Computed values

We ran optB88-vdW//rev-vdW-DF2 on the reaction Rh(acac)(cod)* → Rh(cyclo[CH2CH2CHCHCH2CHCHCH])(acac)* + H* on Rh(111) precovered with 11.4 Al per nm² (1.57 nm² cell, acac: acetylacetonate, cod: 1,5-cyclooctadiene) (remark: the same calculation in rev-vdW-DF2 missed its lab check on clean surfaces' barriers; a bond is so stretched that an adsorbate may be little more than its pieces; the layer has a lower arrangement that the search missed; the search may have missed a lower arrangement of the layer) and found that its barrier height from the adsorbed reactant to the transition state is 1.43 eV.
When HI* → H* + I* on PF3-precovered Mo(110) (3.6 PF3/nm²) (A = 1.12 nm²) is calculated with optB88-vdW//rev-vdW-DF2 (remark: the same calculation in rev-vdW-DF2 missed its lab check on clean surfaces' barriers; the saddle is mainly another motion than the bond's breaking), the barrier height from the adsorbed reactant to the transition state is 0.04 eV and the reverse activation energy relative to the separately adsorbed products is 2.40 eV.
We ran RPBE//rev-vdW-DF2 on N2O(ads) → N2(ads) + O(ads) on Ir(111) at a Cl precoverage of 7.8 nm⁻² (A = 1.03 nm²) (remark: the layer rearranges into a higher form than its reference, and a lower one may exist; the search may have missed a lower arrangement of the layer) and found that its barrier height from the adsorbed reactant to the transition state is 1.41 eV, its reverse activation energy relative to the separately adsorbed products is 1.87 eV and its TS energy vs. gas-phase reactant is 1.48 eV.